DFT results

Formula, Space group, Case, Method, Remark, Result
amorphous In-Ga-Zn oxide (In:Ga:Zn = 4:1:1), -, "In atom (bonded to 6 O; 3.90 Å from the defect) at an O vacancy holding one H (charge +1; as H on metal; the missing O was bonded to 2 In, 1 Ga and 1 Zn; nearest metals Ga at 2.0 Å, Zn at 2.2 Å, In at 2.4 Å, In at 2.6 Å and In at 2.8 Å)", DFT (r2SCAN), "such values missed their lab check, which had only other elements; a learned potential made the glass", ¹¹⁵In quadrupolar coupling constant C_Q 186 MHz; η_Q 0.62
clean (110) surface of tungsten, -, "reaction Ru(chd)(CO)3 → C9H7O3Ru* + H* (by C-H scission; Ru(chd)(CO)3 = tricarbonyl(1,3-cyclohexadiene)ruthenium), surface cell area 1.13 nm²", rev-vdW-DF2//r²SCAN+rVV10, r2SCAN+rVV10 missed its lab check on barriers, activation energy E_a referenced to the adsorbed state 1.65 eV; ΔE_TS (vs. separated reactants) -3.39 eV
the gas-phase dissociation CF3CH2CHF2 → CF3CH2 + CHF2, -, "parent molecule: 1,1,1,3,3-pentafluoropropane", B2GP-PLYP-D3(BJ)//ωB97X-D3(BJ), not checked against measurements, "bond strength (BDE, 0 K) 3.93 eV"
monoclinic Al₈Mo₃, C2/m, "Mo-rich by 0.2 at.%, β = 101°", r²SCAN + dilute-defect thermodynamics, this method missed its lab check on diffusion in compounds; a lower path may exist, "apparent a-axis diffusion activation energy at 300 °C, Mo antisite–vacancy complex mechanism, formation plus migration 2.88 eV; Q_eff (E_f + E_m) for diffusion via Mo interstitials, ∥ a, 300 °C 5.25 eV"
gaseous NiHBr, -, name: bromohydridonickel, ωB97X-D3(BJ), -, harmonic wavenumber of normal mode 1 of 3 in order of increasing frequency 281 cm-1; harmonic wavenumber of normal mode 2 of 3 in order of increasing frequency 333 cm-1; harmonic wavenumber of normal mode 3 of 3 in order of increasing frequency 1933 cm-1
a-Si₃N₄ with 4.3 NH₂/nm² and 4.3 NH/nm², -, "reaction [C2H3O2]* + HfI4 → I* + [C2H3O2]HfI3 at a full inhibitor layer of acetic acid (bound by AcOH + NH2* → C2H3O2* + NH3; 4.3 per nm²), 1.16 nm² surface unit cell, gas-phase pressure of 10 Pa", transition-state theory on optB88-vdW//r²SCAN+rVV10, not checked against measurements; its edge-sharing tetrahedra may be unusually reactive; one patch of a glass that a learned potential made; the slab has a lower form; with estimated vibrations, "log10 of the net rate per site in s⁻¹ at 150 °C, for this reaction in the absence of competing ones -19.2; log10 of the net rate per site in s⁻¹ at 250 °C, for this reaction in the absence of competing ones -15.2; log10 of the net rate per site in s⁻¹ at 350 °C, for this reaction in the absence of competing ones -13.1"
subsurface Si_i in Mo(111), -, "most stable subsurface site at depths of 2.15 to 4.3 Å, 1.9 Si per nm²", rev-vdW-DF2, this method missed its lab check on pure metals, "absorption energy (Si taken from solid Si, negative if exothermic) 4.78 eV; energy relative to adsorbed Si 6.39 eV"
"Hf₀.₅Zr₀.₅O₂ in the tetragonal P42/nmc structure with Al replacing 6.25% of the cations, charge-balanced by vacancies on 1.56% of the O sites", -, "-2% biaxial strain relative to the polar phase's (001) plane, lowest-energy orientation for this phase, one Hf₁₅Zr₁₅Al₂O₆₃ SQS cell", HSE06 on r²SCAN+rVV10 geometries, not checked against measurements, calculated VBM–CBM gap (counting any defect levels) 5.73 eV
"threefold-coordinated Ga atom with one dangling bond and three N neighbours, near the interface between SiO₂ and the polar faces of Al₀.₂₅Ga₀.₇₅N", -, "0.6 Å into the Al0.25Ga0.75N from interface 1, the metal face, (0001), of Al0.25Ga0.75N against SiO2, total charge 0, reaction: Ga• + HCl → Ga-Cl + H", DFT (r2SCAN), "one path at one site in one model; the released atom ends up bonded, not free; an end point may not be fully relaxed; may include a change elsewhere in the stack; more than one step, with one saddle converged; not checked against measurements", "E_TS − E(DB⁰) − E(HCl, gas) 0.68 eV"
gaseous TiEt2, -, -, PBE0-D3(BJ), -, dipole moment 0.98 D; HOMO level -4.30 eV; calculated HOMO-LUMO separation 3.29 eV; zero-point vibrational energy 327.2 kJ mol⁻¹; standard-state entropy at 298 K 381 J/(mol K); harmonic frequency of the strongest IR band 537 cm-1
wurtzite BeO, -, nitrogen dopant on an oxygen site (NO), r²SCAN with HSE06 band edges, a charge may not be stable; an unsure finite-size correction; the carriers may be the host's own; the host's gap may be too narrow; this method missed its lab check, ε(4+/3+) − E_v 0.09 eV; E_c − ε(4+/3+) 9.48 eV
HCOOH adsorbed on bare rutile-phase SnO₂(110), -, "coverage 0.78 per nm², reacted: split into CHO2 (on Sn) and H (on O), 1 O-H bond opened", r²SCAN+rVV10, depends on the slab's thickness; other products may be lower, "reactive chemisorption energy, gas-phase reference (negative = exothermic) -3.09 eV"
the gas-phase dissociative ionization e⁻ + C2H3Cl → C2H3 + Cl⁺ + 2 e⁻, -, parent molecule: chloroethylene, r²SCAN-D4//ωB97X-D3(BJ), -, thermodynamic threshold energy at 0 K 16.94 eV
the gas-phase ligand exchange Ni(tmeda)Cl2 + Si2H6 → NiH(tmeda)Cl + SiH3SiH2Cl, -, tmeda: tetramethylethylenediamine, ωB97M-V//ωB97X-D3(BJ), -, Eckart transmission coefficient for the highest-energy transition state at 100 °C 1; Eckart transmission coefficient for the highest-energy transition state at 200 °C 1; Eckart transmission coefficient for the highest-energy transition state at 300 °C 1; Eckart transmission coefficient for the highest-energy transition state at 400 °C 1
the gas-phase reaction AlH(CH3)F → AlHF + CH3, -, -, a collision-limit estimate on PBE0-D3(BJ) with Lindemann falloff, not checked against measurements, log10 of the upper limit to the rate constant in s⁻¹ at 300 °C in 100 Pa of N₂ -13.7
4H-SiC, -, "titanium dopant on a silicon site (TiSi), 4H phase, k-type Si position, uncharged, defect conc. 1E20/cm3, directional avg.", r²SCAN + T-matrix and Boltzmann transport, this method missed its lab check, lattice contribution to the thermal conductivity at 200 K 426 W/(m K); lattice contribution to the thermal conductivity at 400 K 169 W/(m K); lattice contribution to the thermal conductivity at 600 K 110 W/(m K)
one Cd atom on free-standing monolayer h-BN with a single B vacancy whose 3 rim atoms are replaced by O, -, -, r²SCAN+rVV10, this method missed its lab check, "binding energy at the most stable site, relative to the free atom (positive = bound) 0.22 eV; saddle-point energy for permeation relative to the free atom 4.31 eV; energy at the most stable site relative to bulk Cd 1.11 eV; transition-state energy for passing through the sheet, relative to bulk Cd 5.64 eV; energy at the most stable site relative to an adatom on the pristine sheet -0.04 eV; energy relative to an adatom on the pristine sheet at the transition state for passing through 4.48 eV"
baddeleyite-type HfO₂, -, "cobalt dopant on a hafnium site (CoHf), total magnetic moment 5 μB for q = 0 and 4 μB for q = -1", DFT (r2SCAN), "the same atoms are lower as another defect; the spin is unsure; the host also self-traps holes; such barriers missed their lab check, and real ones can be far lower", classical hole capture barrier at charge -1 from the configuration coordinate diagram 0.00 eV; Marcus barrier for hole capture in charge state -1 0.00 eV
electron-attachment-induced fragmentation of vapor-phase RuH(PF₃)₃ into Ru(PF₃)₃⁻ and neutral H, -, -, r²SCAN-D4//ωB97X-D3(BJ), not checked against measurements, thermodynamic threshold energy at 0 K 0.23 eV
diamond cubic Si, Fd-3m, "Ge on Si's site next to interstitial C, charge 0, atom: C with 3 Si at 1.73 to 1.81 Å, part of the defect", r²SCAN ΔSCF, such values missed their lab check; one k-point can split like atoms by about 0.3 eV, "C 1s core-level binding energy shift relative to substitutional C on the Si site in charge state 0 -2.45 eV; initial-state term of ΔE_B(C 1s) (reference: C on the Si site, defect charge 0) -2.46 eV; core-hole screening contribution to the C 1s binding-energy shift with respect to substitutional C_Si with charge 0 0.01 eV"
tetragonal Ti₂N, P4₂/mnm, "vacancy-mediated migration of manganese, occupying the Ti lattice site, associated with a missing Ti atom", optB86b-vdW on r²SCAN geometries, the same calculation in r2SCAN missed its lab check, activation energy of diffusion at a fixed vacancy concentration 1.89 eV
amorphous oxide with a metal composition of In:Ga:Zn = 2:1:2, -, "O atom (bonded to 2 In and 2 Zn at 1.99 to 2.17 Å), melt-quench model no. 2, without defects", HSE06 on r²SCAN geometries, such values missed their lab check; a learned potential made the glass, electric quadrupole coupling constant C_Q of the O-17 nucleus -2.18 MHz
NBN* dissociation to BN* + N* at the (111) surface of iridium, -, -, harmonic transition-state theory on r²SCAN+rVV10//rev-vdW-DF2, the same calculation in rev-vdW-DF2 missed its lab check on barriers, "log10 of the forward rate coefficient in s⁻¹ at 200 °C 2.9; log10 of the forward rate coefficient in s⁻¹ at 300 °C 4.6; log10 of the forward rate coefficient in s⁻¹ at 400 °C 5.8; log10 of the site-normalized backward rate constant in s⁻¹ at unit coverages, 300 °C -0.8"
the gas-phase dissociation IrI(CO) → Ir(CO) + I, -, -, CCSD(T)//ωB97X-D3(BJ), not checked against measurements; a ground state's spin is unsure, "bond strength (BDE, 0 K) 2.18 eV"
cubic Au, Fm-3m, "freestanding (111) thin film (t = 1.43 nm), number of atomic layers N = 6", DFT (r2SCAN), this method missed its lab check on elements' work functions, Φ 5.19 eV
bare Cu(111), -, "reaction Hf(NO3)4 → HfN4O12* (with its ring open), 0.88 nm² cell", rev-vdW-DF2//r²SCAN+rVV10, not checked against measurements, "energy of the adsorbed products relative to the separated reactants, with surface annealing -2.69 eV"
beta-Ga₂O₃, -, "nitrogen dopant on an oxygen site (NO), 3-fold Ga-coordinated O site, mean distance 1.91 Å, total magnetic moment 1 μB for q = +4 and 0 μB for q = +3", hybrid DFT (HSE06), it has rearranged away from the named sites; the same atoms are lower as another defect; one charge is never the lowest (negative U); the spin is unsure; such values missed their lab check, luminescence band width at 0 K for capture of an electron by the defect with charge +4 0.57 eV
YNiAl3, Pnma, "r2SCAN structure, axes b < a < c", LAK, -, ballistic conductance per unit area across the (111) plane 0.519 ×10¹⁵ S/m²
bare Mo(110) versus amorphous Si₃N₄ with 4.3 NH₂ and 4.3 NH per nm², -, "initial uptake of MoCl5 after the inhibitor CF3COOH (100 Pa; a layer with a one-molecule gap in each cell wherever it stays), precursor partial pressure 10 Pa", transition-state theory on r²SCAN+rVV10 (no better than guessing on published processes), "this method missed its lab check on sticking probabilities; first steps on ideal surfaces, not a film's selectivity; one patch of a glass that a learned potential made; the limits are for a further step that takes 1 s or no time; the slab has a lower form; this approach missed its lab check on selectivity; uptake on Mo(110) is rough; uptake on Si3N4 is rough", "log10 uptake-rate ratio, Mo(110) over Si₃N₄, at 400 °C (lower bound) 4.2; upper limit of the log10 uptake-rate ratio Mo(110)/Si₃N₄ at 400 °C 6.3"
cleavage of the Si–N bond of the silicon nitride cluster model Si(NH₂)₂F-NHSiH₃ by H₃PO₄ in aqueous solution, -, "extra explicit waters: 4, etchant: 1 M, mechanism: associative", ωB97M-V/C-PCM//B3LYP-D4, "this method missed its lab check; probably overstates the barrier, as another protonated group would leave first; ωB97M-V's Si-N barriers are far below those from measured etch rates", Gibbs free energy barrier at 25 °C (largest rise from the reactants or any preceding minimum) 40.1 kJ mol⁻¹; lg(k/s⁻¹) per bond from Eyring theory at 25 °C and c(etchant) = 1 mol/L 5.8
tetragonal TiAlN₂, I4₁/amd, "manganese dopant on a titanium site (MnTi), ordered phase of the alloy", optB86b-vdW on r²SCAN geometries, -, atomic magnetic moment of manganese 2.60 μ_B
AlN, P63mc, "recoiling N atom, wurtzite structure, bonded to 4 Al, 192-atom cell at 0 K, kicked along [0.19 0.81 -1 0.17], 14° from pointing at a bonded neighbour, on a line that passes 0.4 Å from the Al atom 1.8 Å ahead", r²SCAN molecular dynamics, not checked against measurements; from the kinematics of one head-on collision with a free atom, E_min of H ions to transfer E_d (any surviving defect) 236 eV; E_min of He ions to transfer E_d (any surviving defect) 85.3 eV; E_min of B ions to transfer E_d (any surviving defect) 60.0 eV; E_min of F ions to transfer E_d (any surviving defect) 60.4 eV; E_min of Ar ions to transfer E_d (any surviving defect) 76.7 eV; E_min of As ions to transfer E_d (any surviving defect) 111 eV